NaBa3Nd3Si6O20 (space group Ama2) was studied in r²SCAN, where its compression modulus equals 92 GPa. YNbN2 (space group P63/mmc) was studied in r²SCAN, where its compression modulus equals 246 GPa. Within r2SCAN+D4, W2Mo2P3Te2 (space group R3m) is found to have a compression modulus of 81 GPa. Within r²SCAN, Ta2NbMoCN3 (space group P3m1) is found to have a compression modulus of 348 GPa.